Simulation summary

FeZn<sub>3</sub>La<sub>8</sub>Ba<sub>4</sub>O<sub>20</sub> (space group P-42m) / r2SCAN+U (remark: the magnetic order is undecided) / net magnetic moment: 0.11 μB/atom